GeNb2 in I4/mcm, No. 140 by PET-MAD-S 1.6 (machine-learned potential) → volume 17 Å³/atom